MgMnSnS4 (magnesium manganese tin sulfide) [Imma, #74]
functional: r²SCAN
nearest neighbours (Mg–S): 2.42 Å
nearest neighbours (Sn–S): 2.52 Å
nearest neighbours (Mn–S): 2.56 Å

CaZn7O8 [P3m1]
functional: r²SCAN
bulk over shear modulus: 3.84
longitudinal sound speed: 5.92 km/s
transverse sound speed: 2.60 km/s
mean sound speed: 2.94 km/s
Debye temperature: 378 K
minimum lattice thermal conductivity: 1.2 W/(m K)

MnV2TeO7 [P-1, #2]
functional: r²SCAN+U
effective density of valence states at 300 K: 2.7e+20 per cm³
distance to the next valence band of its spin: 0.07 eV
distance to the valence top of the other spin: 1.94 eV

sodium triniobate [Pmmn, #59]
functional: r²SCAN
shear modulus: 25.1 GPa
Young's modulus: 67.1 GPa
Poisson ratio: 0.33
density: 4.18 g/cm³
hydrostatic bulk modulus: 58.8 GPa
universal anisotropy index: 4.9